First-principles data

- Ag$_2$Co$_3$ in P3m1, trigonal, Pd atom occupying an Ag lattice site (site 3 of 4), 8.33% Pd: PBEsol electronic DOS in a window of about ±0.4 eV centered on the Fermi energy 0.921 states/eV per atom, electron spin polarization in an energy window around E$_F$ -59.14 %, total spin moment m$_s$ of the cell 29.67 Bohr magnetons, maximum local spin moment 1.794 Bohr magnetons
- C$_{21}$Hf$_2$Mo$_9$W$_{10}$ in P$\bar{6}$2m, hexagonal, far pair: HSE06 electronic DOS in a window of about ±0.4 eV centered on the Fermi energy 0.242 states/eV per atom
- Al$_6$BaRh in P4/mmm, tetragonal, Tl atom occupying an Al lattice site (next to 5 Al), 1 in 24: BLYP electronic DOS in a window of about ±0.4 eV centered on the Fermi energy 0.378 states/eV per atom
- Ge$_4$Si$_6$W$_5$ in I4mm, tetragonal: optB86b-vdW electronic DOS in a window of about ±0.4 eV centered on the Fermi energy 0.183 states/eV per atom
- Ti3AlO in No. 63, neutral titanium vacancy (15-fold site), 30-atom cell: HISS electronic DOS in a window of about ±0.4 eV centered on the Fermi energy 0.401 states/eV per atom
- Mo3Se3I in R-3, neutral Se-on-I antisite, 28-atom cell: HSE06 electronic DOS in a window of about ±0.4 eV centered on the Fermi energy 0.403 states/eV per atom
- Ir2Ga in P2/m, neutral H interstitial, 24-atom cell: HSE06 electronic DOS in a window of about ±0.4 eV centered on the Fermi energy 0.331 states/eV per atom
- Al$_4$AuPt in P4/mmm, tetragonal: AM05 electronic DOS in a window of about ±0.4 eV centered on the Fermi energy 0.359 states/eV per atom